* Rb2ErInBr6 in P21/c: r2SCAN+rVV10 electrons per atom (filled shells, Br 4p) 5.5, band centre from the valence band top (filled shells, Br 4p) -2.27 eV
* AuSnBi₂ in P4/nmm: r2SCAN+rVV10 electrons per atom (filled shells, Au 5d) 9.6, band centre from the Fermi level (filled shells, Au 5d) -5.09 eV, electrons per atom (filled shells, Sn 5s) 1.7, band centre from the Fermi level (filled shells, Sn 5s) -6.94 eV, electrons per atom (filled shells, Sn 5p) 2.5, band centre from the Fermi level (filled shells, Sn 5p) -3.33 eV
* V₅NiRu₆ in Immm: r2SCAN electrons per atom (filled shells, V 3d) 3.8, band centre from the Fermi level (filled shells, V 3d) -2.86 eV, electrons per atom (filled shells, Ni 3d) 8.8, band centre from the Fermi level (filled shells, Ni 3d) -1.82 eV, electrons per atom (filled shells, Ru 4d) 7.3, band centre from the Fermi level (filled shells, Ru 4d) -3.48 eV
* La₃Mg₃IrIn₂ in P-62m: r2SCAN electrons per atom (filled shells, In 5s) 1.3, band centre from the Fermi level (filled shells, In 5s) -5.24 eV, electrons per atom (filled shells, In 5p) 2.7, band centre from the Fermi level (filled shells, In 5p) -1.15 eV